First-principles data

non-crystalline InGaZnO$_{4}$, Zn atom (bonded to 5 O; 2.84 Å from the defect) at interstitial H (charge -1; as H on metal; nearest metals Zn at 1.6 Å, In at 2.1 Å, Zn at 2.8 Å, In at 3.0 Å and Ga at 3.3 Å); HSE06 on r²SCAN geometries (remark: such values missed their lab check; a learned potential made the glass; usually not the lowest form at this charge); ⁶⁷Zn NMR quadrupolar coupling parameter C_Q: 21.0 MHz
transition state of the gas-phase protolysis Ir(acac)(CO)2 + HCOOH → Ir(HCOO)(CO)2 + Hacac, singlet path; Hacac: acetylacetone (enol), acac: acetylacetonate; ωB97X-D3(BJ); absolute value of the imaginary frequency: 678 1/cm; sum of Hirshfeld charges on the atoms of the first reactant: 0.05 e
gas-phase electron-impact dissociative ionization Pd(OAc) + e⁻ → OAc⁺ (rearranged) + Pd + 2e⁻; B2GP-PLYP-D3(BJ)//ωB97X-D3(BJ) (remark: not checked against measurements); thermochemical threshold at 0 K: 10.40 eV
gas-phase dissociative electron attachment e⁻ + GaCpCl2 → GaCpCl⁻ (rearranged) + Cl; PBE0-D3(BJ)//ωB97X-D3(BJ) (remark: not checked against measurements); thermochemical threshold at 0 K: 1.32 eV
the gas-phase reaction BH2OCH(CH2N(CH3)2)(CH3) → BH2OCH(CH2NCH3)(CH3) + CH3; r²SCAN+rVV10//PBE0-D3(BJ) (remark: not checked against measurements); 298 K enthalpy of reaction: 248.6 kJ/mol
clean (110) surface of NiAl, surface Al atom (bonded to 6 Ni and 2 Al, and to N of the adsorbate; 0.2 Å above the adsorbate-free surface's top heavy atom) beside intact adsorbed HNMe2, coverage 1.08 × 10¹⁴ cm⁻²; r²SCAN+rVV10; minimum Al–Ni bond length: 2.50 Å; length of the longest aluminum–nickel bond: 2.73 Å; d$_{min}$(Al–Al): 2.87 Å; upper end of the Al–Al bond-length range: 2.90 Å; surface–adsorbate Al–N bond length: 2.11 Å
Cu (Fm-3m); PBEsol (remark: not checked against measurements); total Fermi surface area, summed over both spins: 46.9 Å⁻²; average Fermi velocity: 11.0 ×10⁵ m/s; density of states at the Fermi level: 0.299 states/(eV atom)
an isolated pair of neutral Ga and Kr atoms, lowest electronic state found, classical scattering by the repulsive part of the potential, Ga striking Kr at rest, by laboratory energy; scalar-relativistic r²SCAN (remark: not checked against measurements); stopping cross section due to elastic nuclear collisions at 183 eV: 378 eV Å²; stopping cross section due to elastic nuclear collisions at 550 eV: 682 eV Å²; stopping cross section due to elastic nuclear collisions at 1832 eV: 1260 eV Å²; stopping cross section due to elastic nuclear collisions at 5496 eV: 1970 eV Å²
glassy LaAlO$_{3}$, reaction La-O + H2O → La-OH + H-O of one molecule with one La-O bond, attack on the La of one LaO6 unit, at a 2.22 Å bond selected for a low-lying TS and product, leaving O shared by 3 La at 118° and 127° to that bond; r²SCAN+rVV10 (remark: this method missed its lab check on reaction energies; a learned potential made the glass; other bonds change too; the search is unsure in glasses with a metal; the molecule falls apart with no barrier; the attacked bond doesn't fully break); Δ$_{r}$G at 25 °C and gas partial pressures of 1 bar each: -1.23 eV; Δ$_{r}$G at 400 °C and gas partial pressures of 1 bar each: -0.58 eV; Δ$_{r}$G at 900 °C and gas partial pressures of 1 bar each: 0.24 eV
reactant complex of the gas-phase oxidative addition Ir(EtCp) + H2O → IrH(EtCp)(OH), S = 1; ωB97X-D3(BJ); entropy with respect to the infinitely separated reactants (298 K, 1 bar): -139.7 J/(mol K); sum of Hirshfeld charges on the atoms of the first reactant: -0.23 e; total spin population on the atoms of the first reactant: 1.93
oxygen vacancy (V_O) close to the interface between amorphous Al$_{2}$O$_{3}$ and amorphous InGaZn$_{4}$O$_{7}$, 4.1 Å from interface 1 in a-Al$_{2}$O$_{3}$, coordinated by 3 Al; r2SCAN (remark: one site in one model; one charge is only metastable; the defect moves or rebonds away from this site; not converged with the cell's size; a lower structure may be missing; the same calculation in HSE06 missed its lab check); ε(+2/+1) − E$_{VBM}$, a-InGaZn$_{4}$O$_{7}$: 3.81 eV; ε(+2/0) − E$_{VBM}$, a-InGaZn$_{4}$O$_{7}$: 2.97 eV
GaN, substitutional iridium on the gallium site, N↑ − N↓ equivalent to 0 μB at q = +2 and 1 μB at q = +1; r2SCAN; mass-weighted structural difference ΔQ = (Σ m$_{i}$ ΔR_i²)^½ between charge states +2 and +1: 1.63 amu^½ Å; maximum atomic displacement between charge states +2 and +1: 0.13 Å
fluorosilicate glass (SiOF) with 7% F (modelled as Si36F8O68), reaction Si-O + H2O → Si-OH + H-O of one molecule with one Si-O bond, mean over 3 typical bonds; PBE0-D3(BJ) on r²SCAN+rVV10 geometries (remark: the same calculation in r2SCAN+rVV10 missed its lab check on reaction energies; the glass is a bond-switching model); overall reaction energy from the free gas molecule and guest-free glass to the product (negative if downhill): 0.41 eV
wurtzite GaN with Gd on 33.3% of the cation sites, (0001) film at -1% biaxial strain, one quasi-random Ga32Gd16N48 cell; LDA (remark: the same calculation in r2SCAN+rVV10 missed its lab check); ε$_{∞}$ perpendicular to c: 6.73; electronic dielectric constant along [0001]: 6.78
gas-phase reaction GeMe3(OSiMe3) → GeMe3 + OSiMe3; a collision-limit estimate on CCSD(T)//PBE0-D3(BJ) (remark: not checked against measurements); log10 of the upper limit to the high-pressure-limit rate constant (s⁻¹) at 200 °C: -33.1; log10 of the upper limit to the high-pressure-limit rate constant (s⁻¹) at 300 °C: -23.9; log10 of the upper limit to the high-pressure-limit rate constant (s⁻¹) at 400 °C: -17.4
reaction Ti(Cp)* → Ti(cyclo[CCHCHCHCH])* + H* on N/Ti-terminated TiN(100); optB88-vdW//rev-vdW-DF2 (remark: this method puts whole depositions too far uphill); ΔE of reaction with adsorbates at infinite separation: 0.89 eV